We ran GGA-PBE on Ru$_5$GeSi$_2$ (space group P2/m) and found that its minimum first-shell distance around Ru is 2.378 Å and its maximum distance from Ru to its first-shell neighbors is 2.940 Å. When Ta$_2$Ru$_2$IrCo$_3$ (space group C2/m) is calculated with GGA-PBEsol, the minimum first-shell distance around Ru is 2.635 Å and the maximum distance from Ru to its first-shell neighbors is 2.663 Å. We ran GGA-PBEsol on Ru$_5$Cu$_2$Al$_3$ (space group P2/m) and found that its minimum first-shell distance around Ru is 2.540 Å and its maximum distance from Ru to its first-shell neighbors is 2.981 Å. We ran GGA-PBEsol on RuSbS (space group P21/c) and found that its minimum first-shell distance around Ru is 2.309 Å and its maximum distance from Ru to its first-shell neighbors is 2.776 Å. We ran GGA-PBE on LaYRu$_4$Sb$_4$ (space group C2/m) and found that its minimum first-shell distance around Ru is 2.564 Å and its maximum distance from Ru to its first-shell neighbors is 2.596 Å.